Calculated properties

formula, case, method, remark, electron energy E_max at peak ionization cross section [eV]
gaseous NHEt, name: ethylaminyl radical, binary-encounter-Bethe (BEB) theory on Hartree-Fock orbitals with an ωB97M-V threshold, not checked against measurements; its ionization threshold is unsure, 79
gaseous H2O2, name: hydrogen peroxide, binary-encounter-Bethe (BEB) theory on Hartree-Fock orbitals with an ωB97M-V threshold, not checked against measurements, 100
gaseous CHF3, name: trifluoromethane, binary-encounter-Bethe (BEB) theory on Hartree-Fock orbitals with an ωB97M-V threshold, not checked against measurements; its ionization threshold is unsure, 124
gaseous tBuCOOH, name: pivalic acid, binary-encounter-Bethe (BEB) theory on Hartree-Fock orbitals with an ωB97M-V threshold, not checked against measurements, 84
gaseous Cp, name: cyclopentadienyl radical, binary-encounter-Bethe (BEB) theory on Hartree-Fock orbitals with an ωB97M-V threshold, not checked against measurements, 74
gaseous GeHFCl, name: chlorofluorogermyl radical, binary-encounter-Bethe (BEB) theory on Hartree-Fock orbitals with an ωB97M-V threshold, not checked against measurements, 76
gaseous HOCO, name: hydroxyformyl radical, binary-encounter-Bethe (BEB) theory on Hartree-Fock orbitals with an ωB97M-V threshold, not checked against measurements, 100
gaseous CF3CO, name: trifluoroacetyl radical, binary-encounter-Bethe (BEB) theory on Hartree-Fock orbitals with an ωB97M-V threshold, not checked against measurements, 118
gaseous ClO, name: chlorine monoxide, binary-encounter-Bethe (BEB) theory on Hartree-Fock orbitals with an ωB97M-V threshold, not checked against measurements, 86
gaseous SnOF, name: fluorooxotin, binary-encounter-Bethe (BEB) theory on Hartree-Fock orbitals with an ωB97M-V threshold, not checked against measurements, 86
gaseous NsBu2, name: di-sec-butylaminyl radical, binary-encounter-Bethe (BEB) theory on Hartree-Fock orbitals with an ωB97M-V threshold, not checked against measurements, 77
gaseous H2NCH2CH2NH2, name: ethylenediamine, binary-encounter-Bethe (BEB) theory on Hartree-Fock orbitals with an ωB97M-V threshold, not checked against measurements, 78